Calculated properties

ordered Mg$_{0.125}$Cd$_{0.5}$Zn$_{0.375}$S [P3m1]; SCAN; calculated smallest direct gap: 1.712 eV
Na$_2$BaGeSSe$_3$ [P1]; HSE06; calculated smallest direct gap: 2.803 eV; directionally averaged hole effective mass (harmonic mean): 0.986 m_e
PbRbGeO$_3$F [P-6m2], on the lattice of CsPbGeO3F; TASK; calculated smallest direct gap: 4.742 eV
AlB$_5$N$_5$P [P-6m2]; r2SCAN0; calculated smallest direct gap: 2.668 eV
Pb$_2$OSe [P4/nmm]; LDA; calculated smallest direct gap: 1.342 eV
stannite HgCu$_2$SiTe$_4$, at 3 GPa; HSE06; calculated smallest direct gap: 1.003 eV
BeLi2F4 [I-42m]; HSE06; calculated smallest direct gap: 10.40 eV
Mg3Hg2STe4 [R3m]; AM05; calculated smallest direct gap: 0.416 eV
AuCl3 [P21/c], -1% uniaxial strain along [100]; r2SCAN+D3(BJ); calculated smallest direct gap: 1.476 eV
Pb3ZnS2Te2 [P3m1]; WC; calculated smallest direct gap: 1.149 eV
Mo$_4$MgCa$_3$O$_{16}$ [C2], +1.5% shear strain between [001] and [010]; PBEsol; calculated smallest direct gap: 2.809 eV
Li2TiF6 [P42/mnm], at 6 GPa; M08-HX; calculated smallest direct gap: 10.84 eV